Calculated properties

Q: What does r2SCAN + T-matrix and Boltzmann transport give for Be on Zn's site in wurtzite ZnO (P63mc) (neutral, 1e20 defects/cm³) (remark: this method missed its lab check; the longest shear waves are probably too slow)?
A: The mean phonon-defect scattering rate from the force-constant change alone (0.5 THz) is 0.039 ns⁻¹ and the mean phonon-defect scattering rate from the force-constant change alone (1 THz) is 0.41 ns⁻¹.

Task: estimate the PBEsol (partly with r2SCAN force constants) + T-matrix and Boltzmann transport result for the point defect Li<sub>C</sub> in 4H-SiC (4H phase, k site of the C sublattice, net charge -1, off-center relaxation of Li to a vacancy–interstitial-type geometry, N<sub>def</sub> = 1 x 10^20 cm^-3, no phonon scattering by free electrons or holes) (remark: the same calculation in r2SCAN missed its lab check on dopants that give free carriers; the defect's scattering is probably a little low; from a small supercell, whose images affect the defect strongly).
Answer: mean phonon-defect scattering rate from the force-constant change alone (2 THz) 0.53 ns⁻¹, mean phonon-defect scattering rate from the force-constant change alone (3 THz) 3.0 ns⁻¹, mean phonon-defect scattering rate from the force-constant change alone (4 THz) 12 ns⁻¹, mean phonon-defect scattering rate from the force-constant change alone (6 THz) 170 ns⁻¹, mean phonon-defect scattering rate from the force-constant change alone (8 THz) 180 ns⁻¹ and mean phonon-defect scattering rate from the force-constant change alone (12 THz) 200 ns⁻¹

Task: estimate the HSE06 (partly with r2SCAN force constants) + T-matrix and Boltzmann transport result for Fe on In's site in ZnInGaO4 (R3m) (ordered model, charge +2, 3 unpaired electrons, no free-carrier scattering, 1e20 defects/cm³) (remark: the same calculation in r2SCAN missed its lab check on dopants that give free carriers; the defect's scattering is probably a little low; leaves out scattering by the defect's spin or reorientation; the change in the bonds probably reaches beyond the atoms calculated; the real, disordered material conducts heat much less well).
Answer: mean phonon-defect scattering rate from the force-constant change alone (0.5 THz) 0.034 ns⁻¹, mean phonon-defect scattering rate from the force-constant change alone (1 THz) 0.46 ns⁻¹, mean phonon-defect scattering rate from the force-constant change alone (1.5 THz) 2.3 ns⁻¹, mean phonon-defect scattering rate from the force-constant change alone (2 THz) 8.3 ns⁻¹, mean phonon-defect scattering rate from the force-constant change alone (3 THz) 61 ns⁻¹ and mean phonon-defect scattering rate from the force-constant change alone (4 THz) 88 ns⁻¹

Task: estimate the PBEsol (partly with r2SCAN force constants) + T-matrix and Boltzmann transport result for the point defect P<sub>Ga</sub> in GaAs (N<sub>defect</sub> = 1e20 cm^-3, charge state +2, free-carrier scattering omitted) (remark: the same calculation in r2SCAN missed its lab check on dopants that give free carriers; the defect's scattering is probably a little low).
Answer: mean phonon-defect scattering rate from the force-constant change alone (0.5 THz) 0.0044 ns⁻¹, mean phonon-defect scattering rate from the force-constant change alone (1 THz) 0.083 ns⁻¹, mean phonon-defect scattering rate from the force-constant change alone (1.5 THz) 1.9 ns⁻¹, mean phonon-defect scattering rate from the force-constant change alone (2 THz) 27 ns⁻¹, mean phonon-defect scattering rate from the force-constant change alone (3 THz) 41 ns⁻¹ and mean phonon-defect scattering rate from the force-constant change alone (4 THz) 11 ns⁻¹